{"formula": "MgZnGe2O6", "sg": "R3", "xc": "SevenNet-l3i5 (machine-learned potential)", "bulk modulus [GPa]": 161}
{"formula": "Ge3Sn2Si3", "sg": "Cm", "xc": "SevenNet-l3i5 (machine-learned potential)", "bulk modulus [GPa]": 63}